Simulation summary

## Ge(100)-(2×1), with one H on each dimer atom, surface Ge atom (bonded to H and 3 Ge; level with the surface's top heavy atom; one of 8 alike)
PBEsol ΔSCF on r2SCAN+rVV10 geometries results
remark: a 3p hole stands in for the 3d one
core-level Ge 3d5/2 binding energy (from the vacuum level, calibrated to one measured line): 33.83 eV
core-level Ge 3d5/2 binding-energy shift (relative to the substrate's own line): 0.12 eV

## bare Si0.5Ge0.5(100), with buckled dimers (p(2×2)), surface Ge atom (bonded to H and 3 Si; 0.4 Å below the adsorbate-free surface's top heavy atom) beside reacted HCl (split into Cl (on Si) and H (on Ge)), coverage 0.82 per nm²
r2SCAN ΔSCF on r2SCAN+rVV10 geometries results
remark: one random arrangement of the alloy; a 3p hole stands in for the 3d one; other products may be lower
core-level Ge 3d5/2 binding energy (from the vacuum level of the adsorbate-free surface, calibrated to one measured line): 34.18 eV
core-level Ge 3d5/2 binding-energy shift (relative to the substrate's own line): 0.26 eV
initial-state part of the Ge 3d5/2 shift (relative to the substrate's own line): 0.05 eV
final-state (screening) part of the Ge 3d5/2 shift (relative to the substrate's own line): 0.21 eV